DFT results

AcHgO6I (space group P312), neutral H interstitial, 27-atom cell, from the pure elements / r2SCAN / ΔEf 2.00 eV
tetragonal Sn2Ag2La (space group #139), Sn_Ag^{×}, 25-atom host supercell, chemical potentials taken from the elemental phases / HSE06 (remark: doubtful: it includes the strain energy of another functional's geometry) / ΔEf 1.25 eV
orthorhombic Zn3PdSr4 (space group #25), Va_Zn^{×} (site 1 of 3), 32-atom host supercell, chemical potentials taken from the elemental phases / r2SCAN+SOC (remark: doubtful: it includes the strain energy of another functional's geometry) / ΔEf 0.77 eV
rhombohedral Al3Ni2CoRu2 (space group #160), Va_Co^{×}, 32-atom host supercell, chemical potentials taken from the elemental phases / r2SCAN / ΔEf 1.22 eV